First-principles data

1. InSiTe3 (P-31m): r2SCAN+rVV10 m$_e$* in the ab plane 0.36 m_0, electron m* (∥ c) 0.33 m_0
2. Y$_4$Zn$_3$Al (Pmmm): r2SCAN shear modulus μ 41.8 GPa, Young's modulus 103 GPa, Poisson's ratio 0.24, mass density 5.25 g cm⁻³, bulk modulus (K) 65.6 GPa, elastic anisotropy index Aᵁ 0.84